DFT results

With HSE06, we obtain for ordered BeZn₀.₅Cd₀.₅S₂ [Pm] a calculated Eg^dir of 3.550 eV. Calculations on AgAsSe2 [R3m] (on the lattice of NaAsSe2) with HSE06 yield a calculated Eg^dir of 1.001 eV. Measurements on unstrained AgAsSe2 (rocksalt (B1), Fm-3m) find a band gap of 0.9 eV. Calculations on ordered Zn₀.₅Cd₀.₂₅Hg₀.₂₅S₀.₇₅Se₀.₂₅ [Pm] (ε_biax = +2.4% in the (001) plane, all other strains zero) with HSE06 yield a calculated Eg^dir of 1.419 eV, a strain energy of 11.52 meV/atom and an average in-plane normal stress (+ tensile, − compressive) of 3.112 GPa. With GLLB-SC, we obtain for wurtzite CdS (at 1.5 GPa) a calculated Eg^dir of 2.459 eV. Measurements on CdS (wurtzite, P63mc) at ambient pressure find a band gap of 2.42 eV (at Γ). Calculations on orthorhombic BeN₂Si [Pna2₁] (ε_biax = +1.6% in the (001) plane, all other strains zero) with GW (G0W0@r2SCAN) yield a calculated Eg^dir of 7.215 eV. With PBEsol, we obtain for BrCl₃CsNbO [P1] (in the unit cell of CsVOBrCl₃) a calculated Eg^dir of 1.996 eV. With HISS, we obtain for Cd2Hg2ZnSe5 [R3m] a calculated Eg^dir of 0.931 eV. Calculations on ordered Sn₀.₂₅Si₀.₇₅ [Imm2] (+0.8% uniaxial deformation along [001]) with r2SCAN+rVV10 yield a calculated Eg^dir of 0.424 eV.